Simulation summary

Al<sub>2</sub>CaSe<sub>4</sub> [Cccm], Al<sub>i</sub><sup>0</sup>, 28-atom cell, chemical potentials of the pure elements / optB86b-vdW (remark: doubtful: it includes the strain energy of another functional's geometry) / formation energy: 2.22 eV
Au<sub>3</sub>Pd [Pmm2], V<sub>Au</sub><sup>0</sup> (site 3 of 3), 32-atom supercell, Pd-rich conditions / r²SCAN / formation energy: 0.81 eV
IrMoTiZr [F-43m], H<sub>i</sub><sup>0</sup>, 32-atom cell, chemical potentials of the pure elements / MS-B86bl (remark: doubtful: it includes the strain energy of another functional's geometry) / formation energy: 0.09 eV
Cr<sub>2</sub>SrK<sub>2</sub>O<sub>8</sub> [R-3m], V<sub>O</sub><sup>0</sup> (2-fold site), 52-atom cell, chemical potentials of the pure elements / PBEsol (remark: doubtful: the cell's symmetry or starting geometry may have kept it from a lower structure) / formation energy: 4.11 eV
Sn<sub>3</sub>Pt<sub>2</sub>Sc<sub>3</sub> [P31m], V<sub>Sc</sub><sup>0</sup>, 24-atom cell, chemical potentials of the pure elements / r²SCAN+SOC (remark: doubtful: it includes the strain energy of another functional's geometry) / formation energy: 2.60 eV
CuTa<sub>4</sub>Te<sub>4</sub>Se<sub>4</sub> [I-4m2], Cu<sub>i</sub><sup>0</sup>, 26-atom cell, chemical potentials of the pure elements / PBEsol / formation energy: 0.30 eV
Al<sub>5</sub>Co<sub>2</sub>Ti [I4/mmm], Co<sub>Al</sub><sup>0</sup> (12-fold site), 32-atom cell, chemical potentials of the pure elements / PET-OMat-S (machine-learned potential) / formation energy: 0.70 eV
LaKGeS<sub>4</sub> [P2<sub>1</sub>], V<sub>S</sub><sup>0</sup> (site 4 of 4), 28-atom cell, chemical potentials of the pure elements / HSE06 (remark: doubtful: it includes the strain energy of another functional's geometry) / formation energy: 1.96 eV
ScK<sub>2</sub>SbTe<sub>4</sub> [P2/m], V<sub>Sb</sub><sup>0</sup>, 32-atom cell, chemical potentials of the pure elements / HSE06 (remark: doubtful: it includes the strain energy of another functional's geometry) / formation energy: 3.10 eV
ZnRh<sub>3</sub> [I4/mmm], Zn<sub>Rh</sub><sup>0</sup> (site 1 of 2), 32-atom supercell, Zn-rich conditions / MACE-MPA-0 (machine-learned potential) / formation energy: -0.49 eV
B<sub>4</sub>PAs<sub>2</sub>Sb [R3m], B<sub>Sb</sub><sup>0</sup>, 32-atom cell, chemical potentials of the pure elements / r²SCAN+D4 / formation energy: 0.99 eV
Ba2Au3Sn4Ge [P-4m2], neutral Ge-on-Sn antisite (site 1 of 3), 30-atom cell, from the pure elements / PET-OMat-S (machine-learned potential) / formation energy: 0.34 eV
pinchite (Hg<sub>5</sub>O<sub>4</sub>Cl<sub>2</sub>), O<sub>i</sub><sup>0</sup>, 44-atom cell, chemical potentials of the pure elements / HSE06 (remark: doubtful: it includes the strain energy of another functional's geometry) / formation energy: 1.66 eV
ordered Sn<sub>0.75</sub>Ge<sub>0.25</sub>S<sub>0.25</sub>Se<sub>1.75</sub> [P3m1], S<sub>Sn</sub><sup>0</sup> (site 3 of 3), 48-atom cell, chemical potentials of the pure elements / PET-MAD-S 1.6+D3(BJ) (machine-learned potential) / formation energy: 2.42 eV
Ga<sub>2</sub>ZnCu<sub>9</sub> [P4/mmm], V<sub>Cu</sub><sup>0</sup> (site 1 of 4), 48-atom cell, chemical potentials of the pure elements / r²SCAN+rVV10 / formation energy: 1.09 eV
In<sub>2</sub>Cu<sub>2</sub>NiRhZr<sub>2</sub> [P-4m2], V<sub>Rh</sub><sup>0</sup>, 32-atom cell, chemical potentials of the pure elements / HSE06 (remark: doubtful: it includes the strain energy of another functional's geometry) / formation energy: 1.98 eV
ZnCd<sub>5</sub>S<sub>2</sub>Te<sub>4</sub> [P3m1], Cd<sub>i</sub><sup>0</sup>, 48-atom cell, chemical potentials of the pure elements / PET-OMAD-S+D3(BJ) (machine-learned potential) / formation energy: 1.65 eV
Mg3CdZn4O8 [P3m1], neutral O vacancy (site 3 of 8), 48-atom cell, from the pure elements / r²SCAN+rVV10 / formation energy: 2.05 eV
Zn<sub>4</sub>MnZr [F-43m], O<sub>i</sub><sup>0</sup>, 24-atom cell, chemical potentials of the pure elements / r²SCAN / formation energy: -2.74 eV
Ti12InSn3 [Pmmm], neutral Ti vacancy (site 4 of 5), 32-atom cell, from the pure elements / SCAN+rVV10 (remark: doubtful: it includes the strain energy of another functional's geometry) / formation energy: 1.98 eV
ordered Mg<sub>0.4</sub>Cd<sub>0.2</sub>Zn<sub>0.4</sub>O [R-3m], Cd<sub>Mg</sub><sup>0</sup>, 40-atom cell, chemical potentials of the pure elements / PBEsol / formation energy: 3.94 eV
TiTa5Al2C4 [P-3m1], neutral Ta-on-Al antisite, 48-atom cell, from the pure elements / PET-MAD-S 1.6 (machine-learned potential) / formation energy: 0.87 eV
ordered InTe<sub>0.125</sub>S<sub>0.25</sub>Se<sub>0.625</sub> [P3m1], V<sub>Se</sub><sup>0</sup> (site 5 of 5), 48-atom cell, chemical potentials of the pure elements / r²SCAN+D3(BJ) / formation energy: 2.65 eV
SnPd<sub>14</sub>Sb [P4/mmm], V<sub>Pd</sub><sup>0</sup> (site 3 of 5), 32-atom cell, chemical potentials of the pure elements / LDA (remark: doubtful: it includes the strain energy of another functional's geometry) / formation energy: 1.13 eV
In4AsSb3 [Pm], neutral Sb interstitial, 32-atom cell, from the pure elements / r²SCAN+SOC (remark: doubtful: it includes the strain energy of another functional's geometry) / formation energy: 2.23 eV
ordered CaCuP<sub>0.5</sub>As<sub>0.5</sub> [P-6m2], V<sub>P</sub><sup>0</sup>, 24-atom cell, chemical potentials of the pure elements / PBEsol / formation energy: 3.82 eV
AgSe2O5 [P-1], neutral Se vacancy (site 2 of 2), 32-atom cell, from the pure elements / r²SCAN+D3(BJ) (remark: doubtful: it includes the strain energy of another functional's geometry) / formation energy: 3.96 eV
SnPtTa<sub>6</sub> [Pm-3], Sn<sub>Pt</sub><sup>0</sup>, 32-atom cell, chemical potentials of the pure elements / SevenNet-0 (machine-learned potential) / formation energy: 1.29 eV
Sn<sub>4</sub>AuNi [P4/mmm], C<sub>i</sub><sup>0</sup>, 24-atom cell, chemical potentials of the pure elements / r²SCAN+rVV10 / formation energy: 3.33 eV
ordered NbWS<sub>3.5</sub>Te<sub>0.5</sub> [P3m1], Te<sub>S</sub><sup>0</sup> (site 1 of 7), 36-atom cell, chemical potentials of the pure elements / r²SCAN+D3(BJ) / formation energy: 1.49 eV
Ca4Y3ScTe8 [R-3m], neutral Sc interstitial, 32-atom cell, from the pure elements / r²SCAN / formation energy: 2.86 eV
Fe4PtNi3 [P4/mmm], neutral Ni vacancy (site 2 of 3), 32-atom cell, from the pure elements / PET-OMat-S (machine-learned potential) / formation energy: 1.68 eV